With DFT (r2SCAN), we obtain for CdAg2SiS2Se2 (space group C2) (-0.8% strain applied along the [010] axis) an electron band mass of 0.17 mₑ.

With GLLB-SC, we obtain for ScHg2RbTe4 (space group I222) (shear strain of +1.5% between the [010] and [100] directions) an electron band mass of 0.57 mₑ.

With DFT (r2SCAN), we obtain for ZnCdSr2O2Se2 (space group P3m1) an electron band mass of 0.22 mₑ.

Calculations on hexagonal diamond Si (space group P63/mmc) (shear strain of +2.25% between the [0001] and [1-100] directions) with mBJ (remark: doubtful) yield an electron band mass of 0.30 mₑ. As measured, unstrained Si (phase not stated) has an electron mass of 0.19 m_e (lowest value of the anisotropic mass).